Crystal & Space group & System & Functional & Theoretical band gap E_g [eV] & observed \\
\hline
monoclinic Al2Ga6PAs7 & #8 & - & r2SCAN & 1.32 & - \\
(010) orthorhombic PbSnS2 surface & #38 & 6.1 Å thick film & r2SCAN & 0.98 & bulk PbSnS2 (Pnma): optical gap 1.05 eV \\
orthorhombic BAlN2 & #31 & - & PBE0@PBE & 6.22 & - \\
(010) orthorhombic Ge2N2O surface & #36 & 5.8 Å thick film & HSE06@PBE & 2.86 & - \\
rhombohedral SbGaSe2Te & #160 & freestanding sheet, 2-layer & PBEsol+D3 & 0.00 & - \\
trigonal ordered InSe0.5S0.5 & #164 & - & LDA (VWN) & 0.33 & - \\
trigonal HfZr2N3 & #164 & - & LDA & 0.00 & - \\
(010) monoclinic ordered Sc0.75Al0.25N surface & #12 & 7.7 Å thick film & HSE03 & 1.45 & - \\